Simulation summary

Task: estimate the DFT-r2SCAN result for ScRuGa₃ (Pm3̄m, cubic).
Answer: mean Bader basin volume (Sc) 11.0 Å³, mean Bader basin volume (Ru) 19.6 Å³ and mean Bader basin volume (Ga) 16.5 Å³

Q: What does DFT-r2SCAN give for ZrMnGe (P4/nmm, tetragonal)?
A: The interband ε2 (3 eV) is 14 and the interband ε2 (5 eV) is 8.3.

Task: estimate the r²SCAN with spin–orbit coupling result for Cs₄V₂O₃(SO₄)₄ (P1̄, triclinic).
Answer: r2SCAN gap with the coupling 2.16 eV

Task: estimate the DFT-r2SCAN result for Fe₂Ni₄Al₂₇ (P1, triclinic).
Answer: states at the Fermi level 0.24 per eV per atom

Q: What does r²SCAN+rVV10 give for ScTe (P4/nmm) (remark: metallic, and in good metals electrons carry most of the heat)?
A: The electronic thermal conductivity by Wiedemann Franz at 300 K (r2SCAN) is 8.8 W/(m K), the bulk over shear modulus is 1.73, the longitudinal sound speed is 4.30 km/s, the transverse sound speed is 2.45 km/s, the mean sound speed is 2.73 km/s, the Debye temperature is 277 K and the minimum lattice thermal conductivity is 0.60 W/(m K).

Q: What does DFT-r2SCAN give for HfTiCSb (P6₃mc, hexagonal)?
A: The elastic constant (C11) is 194 GPa, the elastic constant (C12) is 147 GPa, the elastic constant (C13) is 101 GPa, the elastic constant (C33) is 255 GPa and the elastic constant (C44) is 107 GPa.

Q: What does DFT-r2SCAN give for ZrNi₄B (P6/mmm, hexagonal)?
A: The bulk modulus is 212 GPa.

Task: estimate the DFT-HSE06 result for CsTlCu2I4 (I222).
Answer: calculated least direct gap 3.85 eV, calculated band gap with spin-orbit coupling 3.07 eV and calculated least direct gap with spin-orbit coupling 3.14 eV

Q: What does DFT-r2SCAN give for CsKSnF₆ (P312, trigonal)?
A: The mean Bader basin volume (Cs) is 38.3 Å³, the mean Bader basin volume (K) is 20.0 Å³, the mean Bader basin volume (Sn) is 9.3 Å³ and the mean Bader basin volume (F) is 18.0 Å³.

Q: What does DFT-r2SCAN give for Sc₄AuAl₃ (P4/mmm, tetragonal)?
A: The mean Bader basin volume (Sc) is 12.2 Å³, the mean Bader basin volume (Au) is 28.5 Å³ and the mean Bader basin volume (Al) is 25.8 Å³.

Task: estimate the r²SCAN+rVV10 result for RbLuZnS₃ (Cmcm, orthorhombic).
Answer: electrons per atom (filled shells, Rb 4p) 6.0, band centre from the valence band top (filled shells, Rb 4p) -10.12 eV, electrons per atom (filled shells, Lu 5d) 2.0, electrons per atom (filled shells, Lu 4f) 14, band centre from the valence band top (filled shells, Lu 4f) -3.70 eV and electrons per atom (filled shells, Zn 3d) 10

Q: What does r²SCAN+rVV10 give for Tl₃PaBr₇ (Cm, monoclinic)?
A: The volume is 35.3 Å³/atom.